Computed values

monoclinic ZrO2 (space group P2_1/c), Ba substitutional on Zr (BaZr), total spin moment of 1 μB in the +1 charge state and 0 μB in the 0 charge state by hybrid DFT (HSE06) (remark: the same atoms are lower as another defect; such values missed their lab check) → effective mode energy in charge state +1, one-dimensional +1/0 configuration coordinate 35 meV, Franck–Condon shift dFC in charge state 0, from the geometry of charge state +1 1.46 eV, Huang-Rhys parameter for charge state 0, from the relaxed geometry of charge state +1 34, effective mode energy in charge state 0, one-dimensional +1/0 configuration coordinate 38 meV, FWHM at 0 K of the luminescence from electron capture by a centre of charge +1 0.64 eV
β-Ga2O3, Na substitutional on Ga (NaGa), Ga sublattice position coordinated by 6 O atoms, mean separation 2.00 Å, total spin magnetization 2 μB (charge state +2), 1 μB (charge state +1) by DFT (r2SCAN) (remark: one charge would lose its carrier to a band; such values missed their lab check) → effective mode energy in charge state +2, one-dimensional +2/+1 configuration coordinate 26 meV, Franck–Condon shift dFC in charge state +1, from the geometry of charge state +2 0.72 eV, Huang-Rhys parameter for charge state +1, from the relaxed geometry of charge state +2 19, effective mode energy in charge state +1, one-dimensional +2/+1 configuration coordinate 28 meV, FWHM at 0 K of the luminescence from electron capture by a centre of charge +2 0.47 eV